DFT results

bare a-HfO2, reaction MoO2Cl2 → MoO2Cl* + Cl*, surface cell area 1.19 nm², p = 10 Pa by transition-state theory on ωB97M-V//r2SCAN+rVV10 (remark: r2SCAN+rVV10 missed its lab check on sticking probabilities; no saddle was found; one patch of a glass that a learned potential made; the path is probably at a poor site; the product can fall back, so it assumes a further step that takes 1 s) => log10 of the net rate per site in s⁻¹, ignoring competing reactions (150 °C) -1.3, log10 of the net rate per site in s⁻¹, ignoring competing reactions (250 °C) -0.9, log10 of the net rate per site in s⁻¹, ignoring competing reactions (350 °C) -0.7, log10 of the net rate per site in s⁻¹, ignoring competing reactions (450 °C) -0.5
free pair of neutral fluorine and magnesium atoms, lowest-lying state found, measured from the free-atom dissociation limit by scalar-relativistic r2SCAN (remark: not checked against measurements) => interaction energy (1.5 Å apart) -3.742 eV
Si2N2O (space group Cmc21), vacancy of O next to a vacancy of Si, charge -1, spin 1/2, about C1 symmetry, nucleus: Si with 1 O at 1.63 Å and 3 N at 1.69 to 1.76 Å, 1.69 Å from the atom with the most spin by r2SCAN on HSE06 geometries => net spin on the atom (in its Voronoi cell) 0.004 electrons
free pair of neutral magnesium and gallium atoms, different orbitals for different spins, lowest state found by scalar-relativistic ωB97M-V (remark: unlike r2SCAN's) => net number of unpaired spins (1.8 Å apart) 1